Within r2SCAN meta-GGA, CaZn7S5Se3 (space group P3m1, No. 156) is found to have an effective mass of electrons of 0.20 m_0. Zn5OSe4 (space group I-4m2, No. 119) was studied in DFT (PBEsol), where its effective mass of electrons equals 0.09 m_0. Within DFT (PBEsol), CaZn2O3 (space group Immm) is found to have an effective mass of electrons of 0.27 m_0. Within DFT (PBEsol), InAl4N5 (space group Imm2, No. 44) is found to have an effective mass of electrons of 0.28 m_0. PbZn5S4Te2 (space group Cm, No. 8) was studied in DFT (PBEsol), where its effective mass of electrons equals 0.37 m_0. Li2CaOSe (space group P4/mmm) was studied in LDA (VWN), where its effective mass of electrons equals 0.39 m_0. Mg4HgSeTe4 (space group Imm2, No. 44) was studied in r2SCAN meta-GGA, where its effective mass of electrons equals 0.22 m_0. CaHfGeO5 (space group C2/c, No. 15) was studied in r2SCAN meta-GGA, where its effective mass of electrons equals 0.45 m_0. Mg2Au4SeS7 (space group P1, No. 1) was studied in DFT (PBEsol), where its effective mass of electrons equals 0.90 m_0. Within AM05, AgHg2ScSe3S (space group Cm, No. 8) is found to have an effective mass of electrons of 0.21 m_0. Within EV93, SrZnSeO5 (space group C2/c) is found to have an effective mass of electrons of 0.38 m_0. Ba3CaTe4 (space group Cmmm, No. 65) was studied in DFT (PBEsol) (remark: doubtful), where its effective mass of electrons equals 0.36 m_0. Within r2SCAN meta-GGA, Li2BeSnS4 (space group I-4, No. 82) is found to have an effective mass of electrons of 0.50 m_0. LiTiRhGe (space group F-43m, No. 216) was studied in HSE06 hybrid DFT (remark: doubtful), where its effective mass of electrons equals 0.82 m_0. Within GAM, LiSrSb (space group P4/nmm, No. 129) (remark: doubtful) is found to have an effective mass of electrons of 0.49 m_0. Within DFT (PBEsol), Mg3Zn2S3Se2 (space group R3m, No. 160) is found to have an effective mass of electrons of 0.16 m_0. RbKLiRhH6 (space group P3m1, No. 156) was studied in TASK, where its effective mass of electrons equals 1.10 m_0. Within r2SCAN meta-GGA, CdPbTe2 (space group R3m, No. 160) is found to have an effective mass of electrons of 0.49 m_0. Within rev-vdW-DF2, NaCd2GaSe2S2 (space group Fmm2, No. 42) is found to have an effective mass of electrons of 0.14 m_0. Within HSE06 hybrid DFT, Mg2PbS3 (space group P-3m1, No. 164) is found to have an effective mass of electrons of 0.39 m_0. Within DFT (PBEsol), MnIn2S2Se2 (space group P1) is found to have an effective mass of electrons of 0.11 m_0. CuAgGa2Br8 (space group C2, No. 5) was studied in HSE06 hybrid DFT, where its effective mass of electrons equals 0.45 m_0. Li2In2Se3Te (space group C2, No. 5) was studied in DFT (PBEsol), where its effective mass of electrons equals 0.20 m_0. Cd5SSe4 (space group I-4, No. 82) was studied in BEEF-vdW, where its effective mass of electrons equals 0.07 m_0. In2Ga5N7 (space group R3m, No. 160) was studied in DFT-LDA, where its effective mass of electrons equals 0.10 m_0. Within DFT (PBEsol), Lu4InGaN6 (space group P2/m, No. 10) (remark: doubtful) is found to have an effective mass of electrons of 0.32 m_0. Within mTASK, Al4S4IClBr2 (space group P1, No. 1) (remark: doubtful) is found to have an effective mass of electrons of 0.57 m_0. Ba2CdO3 (space group P-3m1) was studied in WC, where its effective mass of electrons equals 0.34 m_0. MgAl2HfO6 (space group R3) was studied in BLYP, where its effective mass of electrons equals 0.59 m_0. Na2InGaSe4 (space group I-4, No. 82) was studied in DFT (PBEsol), where its effective mass of electrons equals 0.20 m_0. Within PBEsol+U, BVO4 (space group I41/amd, No. 141) is found to have an effective mass of electrons of 2.62 m_0. Within r2SCAN meta-GGA, GaNbO4 (space group Cmcm) is found to have an effective mass of electrons of 0.91 m_0.